DFT results

PBE0-D3(BJ) predicts that the gas-phase reaction TiCp(OMe)3 → TiCp(OMe)2 + OMe (remark: not checked against measurements) has a BDE at 298 K of 326.1 kJ/mol and an entropy change of the reaction at 298 K and 1 bar of 173 J/(mol K).
B3LYP-D4/C-PCM gives the first intermediate in the aqueous cleavage of the Sn-O bond of Sn(OH)3-OSn(OH)3 (a cluster model of SnO2) by oxalic acid (3 further explicit waters, etchant at 1 mol/L, a path on which the metal first binds the new group; at this point: with the bond whole and a new group other than water on the metal) a Sn-O bond distance (bond to the leaving group) of 2.016 Å.
r²SCAN + defect scattering theory gives a tantalum substitutional (Ta<sub>Al</sub>) in Al (Fm-3m) a dρ_0/dc (c → 0) of 7.50 μΩ cm per at.%.
CCSD(T)//ωB97X-D3(BJ) predicts that the gas-phase dissociative electron attachment e⁻ + AlF(OH)2 → Al(OH)2⁻ + F (remark: not checked against measurements) has a thermodynamic threshold energy at 0 K of 5.34 eV.